Calculated properties

In3Ga5P8 (Fmm2) by DFT (PBEsol) => E_f -0.3 eV per atom
Ni4Au3In2 (C2/m) by SOGGA => E_f -0.1 eV per atom
Al6AsSb5 (C2) by PET-MAD-S 1.6 (machine-learned potential) => E_f -0.3 eV per atom
TaNb3Ru12 (Im-3m) by revTPSS (remark: doubtful: it includes the strain energy of another functional's geometry) => E_f -0.1 eV per atom
MgYScAl (F-43m) by hybrid DFT (HSE06) (remark: doubtful: it includes the strain energy of another functional's geometry) => E_f -0.3 eV per atom
Be2Hf (P6/mmm) by PET-OMAD-S (machine-learned potential) => E_f -0.2 eV per atom
Mo2Co3Pt4 (C2/m) by DFT (PBEsol) => E_f -0.2 eV per atom
SrMg6AlIn (P4mm) by r2SCAN+SOC (remark: doubtful: it includes the strain energy of another functional's geometry) => E_f -0.1 eV per atom
rock-salt CrN (Fm-3m) by TM (remark: not the ground state) => E_f -0.5 eV per atom; vs measured: formation enthalpy = -121 kJ/mol (298 K)
Pb4SnS4Se (Imm2) by DFT (PBEsol) => E_f -0.5 eV per atom
Ba3Ca3As2P4 (P-62m) by rMS-RPBEl (remark: doubtful: it includes the strain energy of another functional's geometry) => E_f -1.1 eV per atom
MgZn3Cd2S2Se4 (Cm) by DFT (r2SCAN) => E_f -0.9 eV per atom
ScCuGa (Pnma) by PET-MAD-S 1.6 (machine-learned potential) => E_f -0.6 eV per atom
Pd5Ni7 (C2/m) by MACE-MPA-0 (machine-learned potential) => E_f 0.1 eV per atom
Sc5SiSe3S (Cm) by MS1 (remark: doubtful: it includes the strain energy of another functional's geometry) => E_f -1.6 eV per atom
InSbTe2 (R3m) by DFT (PBEsol) => E_f -0.1 eV per atom
NbV4Ru (Amm2) by OFR2 (remark: doubtful: it includes the strain energy of another functional's geometry) => E_f -0.2 eV per atom
VMoSi4 (Cmme) by DFT (r2SCAN) => E_f -0.4 eV per atom
BaPdSn (P213) by SevenNet-l3i5 (machine-learned potential) => E_f -0.7 eV per atom
ZnInSn (F-43m) by DFT (PBEsol) => E_f 0.1 eV per atom
IrZn2Ge (P63/mmc) by r2SCAN+rVV10 (remark: doubtful: it includes the strain energy of another functional's geometry) => E_f -0.3 eV per atom
Sc4HfPd5 (P4/mmm) by DFT (r2SCAN) => E_f -0.9 eV per atom
TiNi4P2 (P42/mnm) by SOGGA (remark: doubtful: it includes the strain energy of another functional's geometry) => E_f -0.8 eV per atom
Lu2CAt2 (P-3m1), atomically thin sheet, 1-layer slab by rVV10 => E_f -0.8 eV per atom